Calculations on Mg3Zn3S5Se in P1 (+1.2% uniaxial strain parallel to [100]) with r2SCAN yield an electron band mass of 0.23 m_0.
Calculations on Cd2BiPO6 in Cmc21 with AK13 yield an electron band mass of 1.19 m_0.
With SCAN, we obtain for AlSiO3 in P-31m (+2% [1-100] uniaxial strain, lateral dimensions fixed) (remark: doubtful) an electron band mass of 1.17 m_0.
With r2SCAN, we obtain for AgAlHfSe4 (silver aluminum hafnium selenide) in I-4 an electron band mass of 0.73 m_0.
Calculations on beta-Zn2V2O7 with GLLB-SC (remark: doubtful: the cells may differ in a second way, such as a distortion that only some of them made, so their differences needn't come from the stated change) yield an electron band mass of 2.16 m_0.
With HSE06+D3, we obtain for Mg2CdI6 (magnesium cadmium iodide) in C2/m an electron band mass of 0.73 m_0.
With mTASK, we obtain for GeF4 in C2/c an electron band mass of 1.01 m_0.
With rVV10, we obtain for C6H20Cl2N2O10 in C2/c (pressurized to 3 GPa) an electron band mass of 1.34 m_0.